DFT results

## SiH3 on the N(CH3)2-modified Mo3Si(110) slab (silicon termination, initial N(CH3)2 surface density 3.7 per nm²), surface cell area 1.35 nm²
rev-vdW-DF2 results
remark: this method missed its lab check on clean surfaces; the layer rearranges into a higher form than its reference, and a lower one may exist; the search may have missed a lower arrangement of the layer
formation energy relative to SiH4(g) and H2(g): -0.61 eV
adsorption energy relative to that on the clean surface (positive = destabilized): 0.56 eV

## atomic N adsorbed on Rh(211) precovered with 9.4 NH per nm², 1.07 nm² cell
r2SCAN+rVV10//rev-vdW-DF2 results
remark: the same calculation in rev-vdW-DF2 missed its lab check on clean surfaces; the layer rearranges into a higher form than its reference, and a lower one may exist; the slab's lower magnetic state isn't used
formation energy relative to NH3(g) and H2(g): 1.70 eV
adsorption energy relative to that on the clean surface (positive = destabilized): 1.49 eV

## Ru(Me-amd)(CO) adsorbed on Ru(10-15) precovered with 11.8 O per nm², 1.35 nm² cell, Me-amd: N,N'-dimethylacetamidinate
optB88-vdW//rev-vdW-DF2 results
remark: the same calculation in rev-vdW-DF2 missed its lab check on clean surfaces; the search may have missed a lower arrangement of the layer
formation energy relative to Ru(s), CH4(g), NH3(g), H2O(g) and H2(g): 5.25 eV

## Ir(C2H4)Cp adsorbed on Ir(100)
r2SCAN+rVV10//rev-vdW-DF2 results
remark: the same calculation in rev-vdW-DF2 missed its lab check; an adsorbate's ring lies on the surface, and has nearly left its metal
energy of formation from Ir(s), CH4(g) and H2(g): 5.33 eV

## O-site vacancy in amorphous quaternary Ga–Sn–Zn–O, Ga:Sn:Zn = 1:2:4, site-averaged, EF at the CBM, relative to ½O2
r2SCAN results
remark: a learned potential made the glass; not checked against measurements
formation energy of the defect in the +2 charge state: 3.11 eV

## CH2NH2 adsorbed on Al-terminated D023-ZrAl3(110)
r2SCAN+rVV10//rev-vdW-DF2 results
remark: the same calculation in rev-vdW-DF2 missed its lab check
formation energy w.r.t. CH4(g) + NH3(g) + H2(g): 0.10 eV

## CH2CHCH adsorbed on Al/Rh-terminated RhAl(110) precovered with 3.0 I per nm², 1.01 nm² cell
rev-vdW-DF2 results
remark: this method missed its lab check on clean surfaces
formation energy relative to CH4(g) and H2(g): 3.08 eV
adsorption energy relative to that on the clean surface (positive = destabilized): -0.13 eV

## NiCl/Si-terminated NiSi2(111) with an Ni precoverage of 15.6 nm⁻², surface cell area 1.15 nm²
r2SCAN+rVV10//rev-vdW-DF2 results
remark: the same calculation in rev-vdW-DF2 missed its lab check on clean surfaces
energy of formation from Ni(s), HCl(g) and H2(g): -0.97 eV
adsorption energy relative to that on the clean surface (positive = destabilized): 0.45 eV

## Al(CH3)Cp adsorbed on Al-terminated Ni2Al3(10-11)
r2SCAN+rVV10//rev-vdW-DF2 results
remark: the same calculation in rev-vdW-DF2 missed its lab check
energy of formation from Al(s), CH4(g) and H2(g): 5.95 eV

## O-vacancy defect in a-InGaZnO4 cooled at 3 K ps⁻¹, mean over 4 sites with 2 In + 1 Ga + 1 Zn around the O site, Fermi level at the conduction band minimum, against ½O2
HSE06 results
remark: a learned potential made the glass; not checked against measurements
formation energy of the defect in the +2 charge state: 2.97 eV

## HfHF* on Hf/N-terminated HfN(100)
RPBE//rev-vdW-DF2 results
remark: the same calculation in rev-vdW-DF2 missed its lab check
E_f relative to Hf(s) and HF(g): -1.52 eV

## a Ge vacancy near the interface of SiO2 on Si0.75Ge0.25(110) strained to Si, 2.9 Å into the Si0.75Ge0.25 from interface 1, at a site bonded to 1 Ge + 3 Si, Fermi level at the VBM of Si0.75Ge0.25, against Ge
HSE06 results
remark: one site in one model; a nearby site is lower; a lower state of another sort isn't counted; not checked against measurements
formation energy, charge state +1: 3.78 eV

## SiH3SiHSiH3 adsorbed on Si-terminated PtSi(011) (axes b < a < c) precovered with 3.8 CH3 per nm², surface cell area 1.58 nm²
r2SCAN+rVV10//rev-vdW-DF2 results
remark: the same calculation in rev-vdW-DF2 missed its lab check on clean surfaces
formation energy relative to SiH4(g) and H2(g): -1.18 eV
adsorption energy relative to that on the clean surface (positive = destabilized): 0.10 eV

## adsorbed COOH on Mo(321) with preadsorbed (CH3)3CN at 3.0 per nm², surface cell area 1.67 nm²
RPBE//rev-vdW-DF2 results
remark: the same calculation in rev-vdW-DF2 missed its lab check on clean surfaces; the layer rearranges into a lower form than its reference; the search may have missed a lower arrangement of the layer
formation energy w.r.t. H2O(g) + CH4(g) + H2(g): 2.02 eV

## ruthenium monosilicide (Pm-3m), neutral missing Si atom (VSi)
r2SCAN results
remark: not checked against measurements
formation energy referenced to bulk Si: 0.27 eV

## Si on Al's site near the interface of Al2O3 on Si(001), 1.6 Å into the amorphous Al2O3 from interface 2, the lower (001) face of Si against Al2O3, at a site bonded to 4 O, Fermi level at the VBM of Si, against Si and fcc Al
r2SCAN results
remark: one site in one model; not checked against measurements
formation energy, charge state +1: 0.75 eV
formation energy, charge state -1: 3.28 eV

## O vacancy near the o-HfO2(100)/a-Al2O3 interface, 4.2 Å into the amorphous Al2O3 from interface 1, at a site bonded to 3 Al, Fermi level at the VBM of orthorhombic HfO2, against O2 molecules
HISS results
remark: one site in one model; not converged with the cell's size; a lower structure may be missing; not checked against measurements
formation energy, charge state +2: -1.77 eV

## V_N near the SiO2/Al0.25Ga0.75N interface on the polar faces of Al0.25Ga0.75N, 5.8 Å into the Al0.25Ga0.75N from interface 2, the N face, (000-1), of Al0.25Ga0.75N against SiO2, at a site bonded to 2 Al + 2 Ga, Fermi level at the VBM of Al0.25Ga0.75N, against N2 molecules
r2SCAN results
remark: one site in one model; includes a wider rearrangement of the stack; not converged with the cell's size; an unsure charge correction; not checked against measurements
formation energy, charge state +3: 1.86 eV

## S_O near the interface of monolayer MoS2 capped with amorphous Al2O3, 1.4 Å into the amorphous Al2O3 from interface 1, at a site bonded to 3 Al, Fermi level at the VBM of monolayer MoS2, against orthorhombic S8 and O2 molecules
HISS results
remark: one site in one model; not converged with the cell's size; not checked against measurements
formation energy, charge state 0: 3.41 eV

## interstitial O near the interface of orthorhombic Hf0.5Zr0.5O2(100) on amorphous SiO2, 0.1 Å into the orthorhombic Hf0.5Zr0.5O2 from interface 1, bonded to 2 Hf + 1 Zr at charge +1, bonded to 1 Hf + 1 Si + 1 Zr at charge -2, Fermi level at the VBM of orthorhombic Hf0.5Zr0.5O2, against O2 molecules
HISS results
remark: one site in one model; the defect moves or rebonds away from this site; not checked against measurements
formation energy, charge state +1: -1.38 eV
formation energy, charge state 0: 0.97 eV
formation energy, charge state -1: 4.28 eV
formation energy, charge state -2: 6.44 eV

## CH3NC(CH3)NCH* on Co/Si-terminated CoSi2(110)
optB88-vdW//rev-vdW-DF2 results
remark: the same calculation in rev-vdW-DF2 missed its lab check
formation energy w.r.t. CH4(g) + NH3(g) + H2(g): 3.37 eV

## N on Si's site near the interface of pseudomorphic Si0.75Ge0.25 on Si(001), 2.4 Å into the Si from interface 1, at a site bonded to 4 Si, Fermi level at the VBM of Si0.75Ge0.25, against N2 molecules and Si
r2SCAN results
remark: one site in one model; not checked against measurements
formation energy, charge state +1: 1.52 eV
formation energy, charge state 0: 1.39 eV
formation energy, charge state -1: 1.79 eV

## Sn_Si point defect near the Si4O5N2/Si(001) interface, 1.2 Å into the amorphous Si4O5N2 from interface 2, at a site bonded to 1 N + 3 O, Fermi level at the VBM of Si, against grey Sn and Si
HSE06 results
remark: one site in one model; a hybrid's energy for a metal is a doubtful reference; not checked against measurements
formation energy, charge state -1: 6.50 eV

## molecule of O2 occupying an interstice in an amorphous oxide of Ga and Zn in the atomic ratio 1:1, located by a void, where at net charge 0 it sits as triplet molecular O2, one end forming a 2.33 Å Zn–O bond and the other O free of metal bonds, electron chemical potential at the CBM, referred to gaseous O2
r2SCAN results
remark: a learned potential made the glass; not checked against measurements, and a related check on crystals missed; without dispersion; one site in one model
formation energy of the defect in the 0 charge state: 0.27 eV
formation energy of the defect in the -1 charge state: -0.73 eV